{"formula": "TaVRuAl", "sg": "F-43m, No. 216", "case": "neutral antisite vanadium on the Ru sublattice, 32 atoms/cell", "xc": "PBEsol+DMFT", "largest lasting magnetic moment of any d shell in the paramagnetic regime [Bohr magnetons]": 2.206, "largest unscreened (instantaneous) d-shell local moment [Bohr magnetons]": 2.677}
{"formula": "BaHBr2", "sg": "P2/m, No. 10", "case": "substitutional Eu on the Ba site (Eu_Ba) (10-fold site), 1 in every 8 substituted", "xc": "r²SCAN", "substitution energy [eV]": 0.76}
{"formula": "Hf3TaS2Te3Se3", "sg": "Pm", "xc": "HSE06+D3(BJ)", "ΔHf [eV atom⁻¹]": -1.21}
{"formula": "RuNi2Al3", "sg": "P-3m1, No. 164", "xc": "PBEsol", "density of states N(E) averaged over approximately EF ± 0.4 eV [states/eV per atom]": 0.512}
{"formula": "SrSi2", "sg": "R-3m, No. 166", "case": "neutral H at an interstitial site (H_i), 24-atom simulation cell, Si-rich chemical potentials", "xc": "r2SCAN+SOC", "remark": "doubtful: it includes the strain energy of another functional's geometry", "defect formation energy [eV]": 0.11}
{"formula": "TaNbMo5P7", "sg": "P3m1, No. 156", "case": "substitutional Cl on the P site (Cl_P) (site 2 of 7), 1 in every 21 substituted", "xc": "PBEsol", "substitution energy [eV]": 2.29}
{"formula": "Co4Cu", "sg": "R-3m, No. 166", "xc": "MEAM (force field)", "GH [GPa]": 76.86, "VRH Young's modulus [GPa]": 203.7, "C11 [GPa]": 314.8, "C12 [GPa]": 143.8, "C13 [GPa]": 131.8, "C33 [GPa]": 304.5}
{"formula": "CdO", "sg": "I4/mcm, No. 140", "case": "(101) facet, 8.0 Å thick", "xc": "rev-vdW-DF2", "electron affinity [eV]": 4.96}
{"formula": "YSc2S3", "sg": "P-3m1, No. 164", "xc": "BEEF-vdW", "density of states N(E) averaged over approximately EF ± 0.2 eV [states/eV per atom]": 0.509}
{"formula": "La3Pt4Zn4", "sg": "C2/m, No. 12", "case": "substitutional Cd on the Zn site (Cd_Zn), 1 in every 12 substituted", "xc": "r²SCAN", "length of lattice vector a [Å]": 8.612, "unit-cell parameter b [Å]": 14.50, "cell parameter along the c axis [Å]": 4.145, "average distance from the dopant site to its 10 nearest neighbors [Å]": 3.004, "change in cell volume per atom [%]": 1.093}
{"formula": "H4NF", "sg": "P-43m, No. 215", "xc": "r²SCAN", "aggregate compressional wave velocity VP [km/s]": 7.080, "vt (polycrystal) [km/s]": 3.816, "Debye temperature (elastic) [K]": 709.7}
{"formula": "CaRuPtSi2", "sg": "I-4m2, No. 119", "case": "neutral antisite Ca on the Pt sublattice (Ca_Pt), 25 atoms/cell", "xc": "PBEsol", "density of states N(E) averaged over approximately EF ± 0.4 eV [states/eV per atom]": 0.479}
{"formula": "ordered In0.5Al0.5Se", "sg": "P-1, No. 2", "xc": "HLE16", "orientationally averaged effective hole mass (harmonic average) [m0]": 0.464}
{"formula": "Sc3Co2Al4", "sg": "P-6, No. 174", "case": "neutral antisite Co on the Al sublattice (Co_Al) (11-fold site), 27-site supercell, all Δμ = 0 relative to the elemental phases", "xc": "PBEsol", "defect formation energy [eV]": 0.86}
{"formula": "BaPtZn3", "sg": "I4mm", "xc": "r²SCAN", "density of states N(E) averaged over approximately EF ± 0.4 eV [states/eV per atom]": 0.474}
{"formula": "Au3Sn2Bi2", "sg": "C2/m", "case": "As substituting for Bi, 25% As", "xc": "HSE06", "density of states N(E) averaged over approximately EF ± 0.4 eV [states/eV per atom]": 0.358}
{"formula": "Ta4Re3Ir", "sg": "Pmmm, No. 47", "xc": "r²SCAN", "Debye temperature (elastic) [K]": 349.2}
{"formula": "Cd5HgS4Se2", "sg": "P3m1", "case": "neutral Cd vacancy (site 4 of 5), 36-atom cell, from the pure elements", "xc": "PET-OMat-S (machine-learned potential)", "defect formation energy [eV]": 3.62}
{"formula": "B2 VRu", "sg": "Pm-3m", "case": "(110) surface, 16.8 Å film", "xc": "r²SCAN", "density of states N(E) averaged over approximately EF ± 0.2 eV [states/eV per atom]": 1.329}
{"formula": "Sc3CuAl2", "sg": "P4/mmm, No. 123", "case": "(101) facet, 6.1 Å thick", "xc": "PBEsol", "density of states N(E) averaged over approximately EF ± 0.2 eV [states/eV per atom]": 0.872}
{"formula": "MgSc2Sn", "sg": "P4/mmm, No. 123", "case": "neutral antisite Mg on the Sn sublattice (Mg_Sn), 32 atoms/cell", "xc": "r²SCAN", "density of states N(E) averaged over approximately EF ± 0.4 eV [states/eV per atom]": 0.897}
{"formula": "Ba2Au5Ag5", "sg": "Pmmm, No. 47", "case": "substitutional Cs on the Ba site (Cs_Ba) (next to 12 Ag and 6 Au), 1 in every 4 substituted", "xc": "SevenNet-0 (machine-learned potential)", "substitution energy [eV]": 1.82}
{"formula": "V3Co2Ga2", "sg": "R-3m, No. 166", "case": "substitutional Mo on the vanadium site (Mo_V) (next to 4 Co, 6 Ga and 4 V), 1 in every 12 substituted", "xc": "PBEsol", "density of states N(E) averaged over approximately EF ± 0.4 eV [states/eV per atom]": 0.996, "degree of spin polarisation around EF [%]": 12.61, "total spin moment ms of the cell [Bohr magnetons]": 7.313, "largest local magnetic moment (spin contribution) [Bohr magnetons]": 0.696}
{"formula": "Sc3Ru3Ge2Si", "sg": "P-62m, No. 189", "case": "(10-10) facet, 6.0 Å thick", "xc": "PBEsol", "E_vac − EF [eV]": 3.95}